Computed values

According to ωB97X-D3(BJ), gaseous WS (name: tungsten monosulfide) (remark: a ground state's spin is unsure) has a W Hirshfeld charge of 0.15 e, a S Hirshfeld charge of -0.15 e, a spin population (Hirshfeld) of the tungsten atom of 2.14 and a spin population (Hirshfeld) of the sulfur atom of -0.14.
According to r2SCAN+rVV10, the reaction O-H* + Ru(EtCp)(NC4H4) → O-Ru(NC4H4)* + EtCpH (Ru(EtCp)(NC4H4) = (ethylcyclopentadienyl)(pyrrolyl)ruthenium) on hydroxylated monoclinic ZrO2(-111), with 4.5 bridging OH per nm² (1.33 nm² cell) has a dTS(H–C) of the bond formed in the reaction of 1.27 Å, a dTS(Ru–O) of the bond formed in the reaction of 1.97 Å, an O–H separation at the saddle point for the bond that breaks of 1.35 Å and a TS imaginary frequency (lower bound) of 932 cm⁻¹.
At the transition-state theory on r2SCAN+rVV10 level, the reaction Hf(MeCp)2Me(OMe) → Hf(MeCp)2(OMe)* + Me* (opening one of the surface's Si-O bonds; Hf(MeCp)2Me(OMe) = methoxo(methyl)bis(methylcyclopentadienyl)hafnium) on a-SiO2 substrate with 4.1 Si-CH3 sites per square nanometre (cell footprint 1.45 nm², gas pressure set to 10 Pa) (remark: this method missed its lab check on sticking probabilities; a lower path may exist; may include the release of crowding strain; one patch of a glass that a learned potential made; the slab may have a lower form) shows a log10 of the net turnover frequency in s⁻¹ at 150 °C, neglecting competing reactions of -20.7, a log10 of the net turnover frequency in s⁻¹ at 250 °C, neglecting competing reactions of -17.5, a log10 of the net turnover frequency in s⁻¹ at 350 °C, neglecting competing reactions of -15.3 and a log10 of the net turnover frequency in s⁻¹ at 450 °C, neglecting competing reactions of -13.7.
According to DFT (r2SCAN), zirconium interstitial in amorphous Ta2N (relaxed from the largest voids, site-averaged) (remark: not checked against measurements; a learned potential made the glass; the glass settled further at some sites) has an insertion energy relative to bulk Zr of -0.66 eV.
At the PBEsol on r2SCAN+rVV10 geometries level, a shorted capacitor of tetragonal (P4mm) BaTiO3 (001) between SrO-ended SrRuO3(001) electrodes (17 cation planes thick, ending in TiO2, at -2.2% biaxial strain, cubic perovskite SrRuO3 strained to fit the film, abrupt single-domain model) (remark: the same calculation in r2SCAN+rVV10 missed its lab check; sensitive to spin; a band edge is near the Fermi level in r2SCAN+rVV10, so carriers may spill into the film; includes any change in the interface's bonding) shows a ferroelectric modulation of the electron barrier height (polarisation away from minus towards the electrode) of 1.14 eV.
At the r2SCAN+rVV10 level, the ligand transfer F* + Hacac → acac* + HF, which hands acac to a top Al atom (originally bonded to 2 O and 2 F) on amorphous Al2O3 with 7.2 F per nm² (1.11 nm² cell) (remark: one patch of a glass that a learned potential made; the surface is metastable, as it has a lower form) shows an O-Al separation at the saddle point (bond formed in the reaction) of 2.10 Å, a H-F separation at the saddle point (bond formed in the reaction) of 1.13 Å, a hydrogen-oxygen distance in the transition-state geometry, for the bond that breaks of 1.22 Å, a fluorine-aluminum distance in the transition-state geometry, for the bond that breaks of 1.88 Å and a lower limit of the imaginary vibrational frequency at the transition state of 390 cm⁻¹.
At the r2SCAN+rVV10//rev-vdW-DF2 level, the reaction Al(C2H5)2(Cp)* → Al(C2H5)2* + (Cp)* on Al/Ni-terminated NiAl(110) (remark: the same calculation in rev-vdW-DF2 missed its lab check; no saddle was found on the path) shows an Ea along the proposed path (from the adsorbed reactant) of 0.20 eV and a top of the proposed energy profile, with the gas-phase reactant as the zero of energy of -1.52 eV.
At the r2SCAN+rVV10//rev-vdW-DF2 level, Mo(HN(CH3)2)(N(CH3)2)2(NH) adsorbed on Mo/N-terminated β-Mo2N(001) (remark: the same calculation in rev-vdW-DF2 missed its lab check) shows a ΔE_form (ref. Mo(s), CH4(g), NH3(g), H2(g)) of 2.47 eV.
At the hybrid DFT (HSE06) level, Hf0.5Zr0.5O2 (polar orthorhombic Pca2₁) doped with Ca on 3.12% of the cation sublattice and charge-balanced by vacancies on 1.56% of O sites (fully relaxed (zero stress), one Zr16Hf15CaO63 SQS realization, single ferroelectric domain, Voigt axes 1 ∥ long lattice vector and 3 ∥ P counted from fluorite) (remark: not checked against measurements) shows an elastic modulus C11 of 354 GPa, an elastic modulus C22 of 398 GPa, an elastic modulus C33 of 397 GPa, an elastic modulus C23 of 130 GPa, an elastic modulus C13 of 106 GPa and an elastic modulus C12 of 138 GPa.
According to HSE06//r2SCAN+rVV10, the removal of one surface atom as GaF3(g) on GaN(0001) with a mixed termination of 75% Ga–NH2 and 25% Ga–NH3, after F replaces 8.6 × 10¹⁴ NH2 per cm² (cell area 1.05 nm²) (remark: not checked against measurements; an upper bound; the polar slab has an unscreened field) has a lowest removal energy found among the sites, with any ligands supplied by the surface of 6.36 eV.
According to rev-vdW-DF2//r2SCAN+rVV10, the reaction SiH2Cl2(g) + H* → SiHCl2* + H2(g) (exchange with a surface group; the two bonds swap partners) at a surface Ge atom on H-terminated Ge(001)-(2×1) (surface supercell of 2.56 nm²) (remark: not checked against measurements; a lower path may exist) has an Ea from the adsorbed state of 2.03 eV, an apparent barrier referenced to separated reactants of 1.79 eV, a reverse activation energy from the adsorbed products of 2.30 eV and an overall energy barrier including desorption (largest rise from any state to a later one) of 2.03 eV.
At the scalar-relativistic ωB97M-V level, an isolated Ti⁰–In⁰ atom pair (lowest state found, classical two-body scattering using the repulsive portion of V(R), COM collision energy) (remark: not checked against measurements) shows a diffusion cross section at 100 eV of 4.49 Å², a diffusion cross section at 300 eV of 2.67 Å², a diffusion cross section at 1000 eV of 1.41 Å² and a diffusion cross section at 3000 eV of 0.726 Å².
According to ωB97M-V//ωB97X-D3(BJ), the gas-phase dissociation Sn(tBu)(NMe2)3⁻ → Sn(NMe2)3⁻ + tBu (remark: not checked against measurements) has a 0 K dissociation energy of 0.08 eV.
According to rev-vdW-DF2, substitutional I at a site 4.6 Å below the Ta(110) surface has a height h of I above the top atoms of the bare surface of -4.60 Å, an I offset from the lattice site of 0.03 Å, a shortest I–Ta distance of 2.92 Å, a Bader net atomic charge Q(I) of -0.78 e and a maximal displacement magnitude among host atoms of 0.11 Å.
According to r2SCAN with spin–orbit coupling + Boltzmann transport with a constant mean free path, SrMg [Pm-3m] (r2SCAN-relaxed structure) (remark: not checked against measurements) has a transverse ordinary magnetoresistance Δρ/ρ0 (three-axis mean, B × mean free path = 100 T·nm) of 1.8 %, a transverse ordinary magnetoresistance Δρ/ρ0 (three-axis mean, B × mean free path = 1000 T·nm) of 34 %, an orbital Δρ∥/ρ0 averaged over three axes at Bℓ = 100 T·nm of 0.37 % and an orbital Δρ∥/ρ0 averaged over three axes at Bℓ = 1000 T·nm of 6.6 %.
At the ωB97M-V//PBE0-D3(BJ) level, the gas-phase reaction Sn(SiMe3)Cl3 → SnCl3 + SiMe3 shows a bond dissociation enthalpy (BDE) at 298 K of 306.4 kJ mol⁻¹, a Gibbs energy change on reaction at 298 K and 1 bar of 255 kJ mol⁻¹, a Gibbs energy change on reaction at 500 K and 1 bar of 218 kJ mol⁻¹ and a Gibbs energy change on reaction at 700 K and 1 bar of 181 kJ mol⁻¹.
At the LC-ωPBE-D3(BJ)/SMD//B3LYP-D4 level, aqueous-phase scission of the indium–antimony bond in InCl2(H2O)-SbH2 (a molecular model for InSb) by HF (3 added explicit waters, c(etchant) = 1 mol/L, via initial addition of the new group to the metal) (remark: this method missed its lab check; the vibrations don't confirm a saddle; includes the metal's uptake of water; the metal may hold too few waters) shows a Gibbs free energy change from the isolated reactants to transition state 3 (indium–antimony bond scission) at 25 °C of 42.8 kJ mol⁻¹.
At the DFT (r2SCAN) level, an O atom (bonded to 1 In, 1 Ga and 1 Zn; 3.10 Å from the defect) at an O vacancy (charge +2; the missing O was bonded to 2 In, 1 Ga and 1 Zn; nearest metals Zn at 2.0 Å, In at 2.4 Å, Ga at 2.6 Å, In at 2.8 Å and Zn at 3.2 Å) in amorphous InGaZnO4 (cooled at 3 K/ps) (remark: not checked against measurements; a learned potential made the glass; without the cell's charged background, about 0.2 eV higher per unit of positive charge; with the core hole its sign may differ) shows an initial-state oxygen 1s core-electron binding energy minus its mean value in the film without defects of -0.02 eV and an initial-state oxygen 1s core-electron binding energy minus that of the same atom without the defect of 0.26 eV.
According to DFT (r2SCAN), the 11 non-hydroxyl O atoms (those within 4 Å of the defect) at interstitial H (charge -1; as a hydroxyl; nearest metals Ga at 2.4 Å, Zn at 2.7 Å, Ga at 2.8 Å, Zn at 2.8 Å and Zn at 3.0 Å) in amorphous In-Ga-Zn oxide (In:Ga:Zn = 3:1:1) (remark: not checked against measurements; a learned potential made the glass; it may ionize in a larger cell; metals trap two of the electrons, and in HSE06 such forms are almost never as stable as charge +1; includes a lasting rearrangement of the glass; without the cell's charged background, about 0.2 eV higher per unit of positive charge) has an average initial-state O 1s BE shift vs. the same atoms in the defect-free cell of 0.01 eV.
At the hybrid DFT (HSE06) level, a missing oxygen atom in zircon-type hafnium(IV) silicate (charge -3, spin 1/2, about Cs symmetry, nucleus: Hf with 8 O at 2.09 to 2.38 Å, 5.79 Å from the atom with the most spin) (remark: hardly checked against measurements for such a metal; the state is in doubt; the orbital term is left out, and may be large; the isotropic part lacks core polarization) shows a ¹⁷⁷Hf HFC principal value Aii (lowest in magnitude) of -4.98 MHz, an intermediate-magnitude principal value of the ¹⁷⁷Hf hyperfine tensor of -5.34 MHz and a ¹⁷⁷Hf A-tensor eigenvalue of largest magnitude of -6.15 MHz.
At the HSE06 ΔSCF on r2SCAN+rVV10 geometries level, a Si atom (in SiH3; bonded to 3 H, and to Si of the surface) of reacted SiH4 (split into SiH3 (on Si) and H (on Si)) on clean Si(100)-p(2×2) surface with asymmetric dimers (surface coverage 0.85 nm⁻²) (remark: its lab check passed, but had no case like this; other products may be lower) shows a Si 2p3/2 binding energy (referenced to the vacuum level of the adsorbate-free surface, calibrated to one measured line) of 105.29 eV and a ΔBE(Si 2p3/2) vs. the substrate peak of 1.00 eV.
According to r2SCAN on r2SCAN+rVV10 geometries, an F atom (bonded to Ti of the surface) of reacted HF (split into F (on Ti) and H (on Ti)) on clean TiN(100) (surface coverage 0.86 nm⁻²) (remark: other products may be lower) has a ground-state partial charge on F from Bader analysis of -0.68 e, a F Bader charge (core-hole state, incl. hole charge) of 0.00 e and a change in adsorbate Bader electron population from the ground state to the core-hole state (overestimates electron transfer) of 0.32.
According to ωB97M-V/SMD//B3LYP-D4, the reaction Si(SiH3)(OH)F-SiH3 + F⁻ (Si-Si cleavage, aqueous, Si cluster model) (associative pathway, 3 additional explicit waters, etchant concentration 1 mol/L) (remark: this method missed its lab check) has an electronic energy of the exit-channel complex relative to the separated-reactant asymptote of -183.3 kJ mol⁻¹.
At the rev-vdW-DF2 level, Hf in place of one Rh atom 3.3 Å below the Si-terminated MnP-type RhSi(011) surface (axes b < a < c) (remark: this method missed its lab check on pure metals) shows an E_sub (Hf replacing Rh, solid Hf and Rh as references) of 1.09 eV.